Computed values

compound; space group; system; theory; remark; result
hexagonal GaN; P6₃mc, No. 186; As on N's site at the threading edge (a-type) dislocation, Burgers vector 1/3⟨11-20⟩, line along [0001], glide plane (1-100), core structure: 5/7 ring, one defect per 10.4 Å of line; r2SCAN meta-GGA; -; "distance between arsenic and its closest atom in the bulk, charge 0 2.26 Å; Löwdin partial charge of As in the bulk for the 0 charge state -0.21 e; V_rel in bulk (charge state 0) 17.1 Å3"
cubic InP; F4̄3m, No. 216; As on P's site at the In core of the 90° Shockley partial, Burgers vector 1/6⟨112⟩, line along ⟨110⟩, glide plane (111), core structure: glide set, with the double-period reconstruction, one defect per 16.7 Å of line; r2SCAN meta-GGA; -; "distance between arsenic and its closest atom in the bulk, charge 0 2.62 Å; Löwdin partial charge of As in the bulk for the 0 charge state -0.26 e; V_rel in bulk (charge state 0) 5.1 Å3"
Si; Fd-3m; As on Si's site at the Lomer edge dislocation, Burgers vector 1/2⟨110⟩, line along ⟨110⟩, glide plane (001), core structure: 5/7 ring, one defect per 15.4 Å of line; r2SCAN meta-GGA; the crystal between the cell's cores is strongly sheared; "distance between arsenic and its closest atom in the bulk, charge +1 2.42 Å; Löwdin partial charge of As in the bulk for the +1 charge state 0.04 e"
cubic Ge; Fd3̄m, No. 227; As on Ge's site at the 30° Shockley partial, Burgers vector 1/6⟨112⟩, line along ⟨110⟩, glide plane (111), core structure: glide set, with its core atoms paired along the line, one defect per 16.1 Å of line; r2SCAN meta-GGA; -; "nearest-neighbor distance of As at the dislocation core, charge state +1 2.45 Å; Löwdin Q(As), core site, charge state +1 0.10 e; lowest-energy site to core center distance (q = +1) 4.3 Å; Voronoi excess volume, before segregation, of its most favourable core site at charge +1 -4.8 %"